First-principles data

## anti-post-perovskite V$_3$PN
PBEsol results
remark: not checked against measurements
Fermi surface area (both spin channels included): 29.6 Å⁻²
⟨v$_F$⟩: 2.88 ×10⁵ m/s
N(E$_F$): 0.769 states/(eV atom)